Computed values

An O atom (neighbours Ga at 1.83 Å (which has 4 O), Zn at 1.93 Å (4 O), In at 2.10 Å (5 O)) in melt-quenched amorphous InGaZnO₄ (quench rate 270 K/ps) (defect-free, quenched sample 1, 1 eV broadening, energy scale calibrated to ZnO's measured peak) was studied in LAK with a full core hole on r2SCAN geometries (remark: not checked against measurements; a learned potential made the glass), where its peak cross-section of the O K-edge absorption (1st of 2 peaks) equals 0.91 Mb and its peak cross-section of the O K-edge absorption (2nd of 2 peaks) equals 1.02 Mb.